DFT results

Mn2Ir2Co2GaSi (P-4m2, No. 115), (001) plane strained biaxially by +1.5%, remaining dimensions unchanged / hybrid DFT (HSE06) / computed energy band gap: 0.0 eV
Co2PtCu4 (Imm2, No. 44) / DFT (r2SCAN) / enthalpy of formation: 0.1 eV/atom
GeSi8C (R3m, No. 160) / DFT (PBEsol) / enthalpy of formation: 0.2 eV/atom
ordered Cs0.5Li0.5O (C2/c, No. 15) / GW (G0W0 from r²SCAN) (remark: doubtful: the k-points may have missed a band edge, or a crossing of bands) / computed direct gap Eg,dir: 5.098 eV
antimony trisulfide, ultrathin sheet, +1.6% uniaxial strain along the shortest lattice vector, other dimensions fixed / DFT (r2SCAN) / ionization potential (IP): 5.7 eV
K2TiN2 (P-3m1), +2.4% biaxial strain in the (0001) plane, other dimensions held / DFT (r2SCAN) / density of states N(E) averaged over approximately EF ± 0.2 eV: 0.487 states/eV per atom / ΔE vs. the undeformed cell: 11.62 meV atom⁻¹ / average in-plane normal stress (+ tensile, − compressive): 4.024 GPa
V2Fe2PtNi3 (I4mm, No. 107), lattice fixed to that of Mn2Fe2PtNi3 / DFT (r2SCAN) (remark: doubtful: it relaxed to a cell whose proportions differ from the given one's by over 8%) / bulk modulus B0: 154 GPa
NiPtSi4 (P21212, No. 18) / DFT (r2SCAN) / elastic-constant Debye temperature TD: 437.1 K
Cu2CdTiTe4 (I-42m, No. 121) / PET-OMat-S (machine-learned potential) / Hill-averaged shear modulus GH: 12.18 GPa / E_VRH: 33.64 GPa / C11: 56.73 GPa / C12: 41.18 GPa / C13: 42.00 GPa / C33: 61.16 GPa
Pb2SnMgTe4 (R-3m, No. 166) / SevenNet-0 (machine-learned potential) / Hill-averaged shear modulus GH: 20.55 GPa / E_VRH: 52.63 GPa / C11: 61.46 GPa / C12: 21.69 GPa / C13: 33.07 GPa / C33: 62.95 GPa
Ti2Co (I4/mmm, No. 139), ε = +2.4% along [110], all other strain components zero / DFT (PBEsol) / density of states N(E) averaged over approximately EF ± 0.2 eV: 0.920 states/eV per atom / Fermi velocity averaged over the Fermi surface: 2.745 10⁵ m/s / spin polarization around the Fermi energy: 3.92 % / largest local magnetic moment (spin contribution): 0.391 μ_B / ΔE vs. the undeformed cell: 5.830 meV atom⁻¹ / uniaxial tensile stress (negative in compression): 5.566 GPa
Sc3S4 (C2/m, No. 12), (010)-plane biaxial strain: -1.5% / PET-OMat-S (machine-learned potential) / mean atomic volume: 20 Å3/atom
Mo4Co2CuNi (Pmm2, No. 25) / SOGGA (remark: doubtful: it includes the strain energy of another functional's geometry) / enthalpy of formation: 0.1 eV/atom
BaIn2B2O7 (Cmcm), on the lattice of BaGa2B2O7 / r²SCAN-L / effective mass of electrons: 0.45 m0
CoPtRu6Si8 (Pm, No. 6) / MACE-MPA-0 (machine-learned potential) / bulk modulus B0: 195 GPa
FeS (P63/mmc) / r²SCAN+SOC / density of states N(E) averaged over approximately EF ± 0.2 eV: 0.818 states/eV per atom
Cd4Mg3S2Se5 (R3m), +2.4% biaxial strain in the (11-20) plane, other dimensions held / hybrid DFT (HSE06) / mean NN distance: 2.775 angstrom / shortest S nearest-neighbour distance: 2.690 angstrom / longest center-to-vertex distance in the S coordination polyhedron: 2.839 angstrom
Ru2NiAl3 (P4/mmm, No. 123) / DFT-LDA / computed energy band gap: 0.0 eV
NiRuCu3 (Imm2), +1.12% shear strain between [010] and [100] / PET-MAD-S 1.6 (machine-learned potential) / ΔE vs. the undeformed cell: 0.503 meV atom⁻¹ / shear component of the stress tensor: 1.260 GPa
Mg3S2Se (Imm2, No. 44) / DFT (PBEsol) / computed energy band gap: 2.8 eV
CaAg2SnSe4 (I-42m, No. 121) / DFT (PBEsol) / enthalpy of formation: -0.6 eV/atom
ordered In0.6Al0.4P0.6Sb0.4 (Imm2, No. 44), uniaxially strained by -0.5% along [100] / evGW0@r²SCAN / computed direct gap Eg,dir: 1.249 eV
C8H12 (C2/c, No. 15) / PBEsol+D3(BJ) (remark: doubtful) / effective mass of electrons: 2.97 m0
ordered In1.5Al0.5O3 (Cmc21, No. 36) / rSCAN (remark: doubtful: it includes the strain energy of another functional's geometry) / enthalpy of formation: -2.2 eV/atom